DFT (r2SCAN) gives a Ga dangling bond (backed by two As and one O) near the interface of Al2O3 on Ga-terminated GaAs(001) (0.8 Å into the GaAs from interface 1, the upper cation-terminated (001) face of GaAs against Al2O3, total charge 0, reaction: among the atoms of Ga-H + HF, a step that breaks Ga-H, Al-O, Al-O, O-Al and F-H and forms Ga-O, O-Al, O-Al, Al-F, Al-F, Al-O, Al-O and H-H) (remark: one path at one site in one model; a more direct path may be much lower; not checked against measurements) an energy of the transition state relative to the neutral passivated site alone and HF in the gas of 0.79 eV.